Simulation summary

- antiperovskite Sc3InB: DFT-PBEsol directionally averaged bare plasma frequency 2.601 eV, (ρλ)_avg over directions 17.30 10⁻¹⁶ Ω m², ν (Hill average) 0.219, isotropic aggregate VP 6.048 km/s, transverse acoustic velocity vT in polycrystalline form 3.628 km/s, θD from the mean sound velocity 440.6 K
- AuSn3 [Pm-3m]: DFT-PBE directionally averaged bare plasma frequency 7.676 eV, (ρλ)_avg over directions 10.03 10⁻¹⁶ Ω m²
- TiC2 [P6/mmm], on the lattice of TiB2: DFT-PBE (remark: doubtful) directionally averaged bare plasma frequency 7.648 eV, unscreened plasma energy in the basal plane 7.773 eV, Drude ħω_p (c-axis component) 7.391 eV
- rocksalt TiC: DFT-PBEsol directionally averaged bare plasma frequency 3.586 eV, (ρλ)_avg over directions 23.57 10⁻¹⁶ Ω m²